Simulation summary

We ran harmonic transition-state theory on rev-vdW-DF2 on the reaction Ru(cyclo[C(CHCH3)CHCHCHCH])(EtCp)* → Ru(EtCp)* + cyclo[C(CHCH3)CHCHCHCH]* on Ru(10-11) (remark: this method missed its lab check on barriers; close to its periodic image, so may depend on the cell's size; no saddle, and the path may rise further) and found that its 200 °C forward rate constant, log10(k/s⁻¹) is -0.3, its 300 °C forward rate constant, log10(k/s⁻¹) is 2.2, its 400 °C forward rate constant, log10(k/s⁻¹) is 3.9 and its log10 of the site-normalized backward rate constant in s⁻¹ at unit coverages, 300 °C is -4.5.
When the reaction SiI2OCH3* → CH3O* + SiI2* on Si-terminated TaSi2(10-12) is calculated with harmonic transition-state theory on rev-vdW-DF2 (remark: this method missed its lab check on barriers), the 200 °C forward rate constant, log10(k/s⁻¹) is 9.9, the 300 °C forward rate constant, log10(k/s⁻¹) is 10.4, the 400 °C forward rate constant, log10(k/s⁻¹) is 10.7 and the log10 of the site-normalized backward rate constant in s⁻¹ at unit coverages, 300 °C is 10.5.
We ran harmonic transition-state theory on rev-vdW-DF2 on MoO2I2* dissociation to MoOI2* + O* over the hexagonal MoSi2(10-11) surface with Si termination (remark: this method missed its lab check on barriers; it probably has a faster way to split) and found that its 200 °C forward rate constant, log10(k/s⁻¹) is 5.8, its 300 °C forward rate constant, log10(k/s⁻¹) is 7.1, its 400 °C forward rate constant, log10(k/s⁻¹) is 8.0, its log10 of the site-normalized backward rate constant in s⁻¹ at unit coverages, 300 °C is 2.0 and its log10 of the reactive sticking coefficient at 300 °C is 0.0.
When CH2CHCHC(a) → CHCHCHC(a) + H(a) on the Al-terminated (110) face of Al3Ti is calculated with harmonic transition-state theory on rev-vdW-DF2 (remark: this method missed its lab check on barriers), the 200 °C forward rate constant, log10(k/s⁻¹) is 0.2, the 300 °C forward rate constant, log10(k/s⁻¹) is 2.6, the 400 °C forward rate constant, log10(k/s⁻¹) is 4.2 and the log10 of the site-normalized backward rate constant in s⁻¹ at unit coverages, 300 °C is 2.2.
When scission of surface-bound CoH(PF2)(PF3) into surface-bound CoH(PF2) and PF3 on the Al/Co termination of CoAl(110) is calculated with harmonic transition-state theory on rev-vdW-DF2 (remark: this method missed its lab check on barriers; an earlier saddle may be higher), the 200 °C forward rate constant, log10(k/s⁻¹) is 5.1, the 300 °C forward rate constant, log10(k/s⁻¹) is 6.4, the 400 °C forward rate constant, log10(k/s⁻¹) is 7.3 and the log10 of the site-normalized backward rate constant in s⁻¹ at unit coverages, 300 °C is 5.8.
We ran harmonic transition-state theory on r2SCAN+rVV10//rev-vdW-DF2 on breakdown of Mo(C6H6)(CO)2 already adsorbed on molybdenum (110) into Mo(C6H6)(CO)* and CO* (remark: the same calculation in rev-vdW-DF2 missed its lab check on barriers; the saddle has no imaginary mode on a rigid slab; the barrier may be too low, as DFT didn't follow the whole path) and found that its 200 °C forward rate constant, log10(k/s⁻¹) is 6.3, its 300 °C forward rate constant, log10(k/s⁻¹) is 7.5 and its 400 °C forward rate constant, log10(k/s⁻¹) is 8.3.
We ran harmonic transition-state theory on rev-vdW-DF2 on the reaction C2H5(a) → C2H4(a) + H(a) on PtSi(011), Si termination, b < a < c axis convention (remark: this method missed its lab check on barriers) and found that its 200 °C forward rate constant, log10(k/s⁻¹) is -2.1, its 300 °C forward rate constant, log10(k/s⁻¹) is 0.5, its 400 °C forward rate constant, log10(k/s⁻¹) is 2.4 and its log10 of the site-normalized backward rate constant in s⁻¹ at unit coverages, 300 °C is -0.4.
We ran harmonic transition-state theory on r2SCAN+rVV10//rev-vdW-DF2 on the elementary step Mo(NH)Cl4* → MoCl4* + NH* on the Mo/N termination of β-Mo2N(001) (remark: the same calculation in rev-vdW-DF2 missed its lab check on barriers) and found that its 200 °C forward rate constant, log10(k/s⁻¹) is 2.2, its 300 °C forward rate constant, log10(k/s⁻¹) is 4.2 and its 400 °C forward rate constant, log10(k/s⁻¹) is 5.6.
When surface decomposition of CH2CHCH2* to CH2CCH2* + H* on the Al termination of θ-CuAl2(001) is calculated with harmonic transition-state theory on RPBE//rev-vdW-DF2, the 200 °C forward rate constant, log10(k/s⁻¹) is -0.9, the 300 °C forward rate constant, log10(k/s⁻¹) is 1.6, the 400 °C forward rate constant, log10(k/s⁻¹) is 3.4 and the log10 of the site-normalized backward rate constant in s⁻¹ at unit coverages, 300 °C is 3.6.
We ran harmonic transition-state theory on rev-vdW-DF2 on the dissociation of adsorbed Al(CH3CH(CH2)CH3)2 into adsorbed Al(CH3CH(CH2)CH3) and CH3CH(CH2)CH3 on Al/Sc-terminated Al3Sc(111) (remark: this method missed its lab check on barriers) and found that its 200 °C forward rate constant, log10(k/s⁻¹) is 4.5, its 300 °C forward rate constant, log10(k/s⁻¹) is 6.0, its 400 °C forward rate constant, log10(k/s⁻¹) is 7.0 and its log10 of the site-normalized backward rate constant in s⁻¹ at unit coverages, 300 °C is 6.8.
When the ScSi(010) surface reaction cyclo[CH(SiH3)CHCHCHCH](ad) → cyclo[CH(SiH2)CHCHCHCH](ad) + H(ad) (Sc/Si-terminated, axis convention c < a < b) is calculated with harmonic transition-state theory on r2SCAN+rVV10//rev-vdW-DF2 (remark: the same calculation in rev-vdW-DF2 missed its lab check on barriers; the program warned about an electronic state), the 200 °C forward rate constant, log10(k/s⁻¹) is 10.0, the 300 °C forward rate constant, log10(k/s⁻¹) is 10.6, the 400 °C forward rate constant, log10(k/s⁻¹) is 11.1, the log10 of the site-normalized backward rate constant in s⁻¹ at unit coverages, 300 °C is 9.1 and the log10 of the reactive sticking coefficient at 300 °C is 0.0.
We ran harmonic transition-state theory on r2SCAN+rVV10//rev-vdW-DF2 on H transfer from adsorbed CH3CH2CH2CH to the Ni/Si-terminated NiSi(010) surface (unit cell with b < a < c) to give CH3CH2CH2C* and H* (remark: the same calculation in rev-vdW-DF2 missed its lab check on barriers) and found that its 200 °C forward rate constant, log10(k/s⁻¹) is 4.6, its 300 °C forward rate constant, log10(k/s⁻¹) is 6.1, its 400 °C forward rate constant, log10(k/s⁻¹) is 7.2 and its log10 of the site-normalized backward rate constant in s⁻¹ at unit coverages, 300 °C is 6.5.